Calculated properties

Crystal, System, Method, Remark, "Core-level In 3d5/2 binding energy (from the vacuum level of the adsorbate-free surface, calibrated to one measured line) [eV]"
amorphous InGaZnO4 with 6.9 OH per nm², "In atom (in C2H7InNO; bonded to O and N, and to 2 O of the surface) of the adsorbed product of the step O-In(NMe2)2* + H2O → O-In(NMe2)(OH)* + HNMe2 (earlier: In(NMe2)3 monomer binds at O-H and loses NMe2 as HNMe2), coverage 0.86 per nm²", HSE06 ΔSCF on r2SCAN+rVV10 geometries, "its lab check passed, but had no case like this; one small patch, and a learned potential made the glass; the surface is metastable, as it has a lower form; its calibration, in a metal, may not carry over; the product may have lower forms", 450.02